First-principles data

compound, case, functional, remark, isotropic ¹⁷O hyperfine coupling [MHz], principal ¹⁷O hyperfine value (smallest in size) [MHz], principal ¹⁷O hyperfine value (middle in size) [MHz], principal ¹⁷O hyperfine value (largest in size) [MHz]
amorphous Ga-Zn-O with Ga:Zn = 5:1, "O atom (neighbours Ga at 1.87 Å (which has 4 O), Ga at 1.94 Å (4 O), Zn at 2.06 Å (4 O), Ga at 2.26 Å (5 O); 2.4 Å from the defect) at an O vacancy (charge +1; the missing O was bonded to 3 Ga; nearest metals Ga at 1.9 Å, Ga at 2.1 Å, Ga at 2.4 Å, Ga at 2.4 Å and Ga at 3.2 Å)", r2SCAN, not checked against measurements; a learned potential made the glass; this form is never the stable one in HSE06, -51.3, -36.2, -36.3, -81.4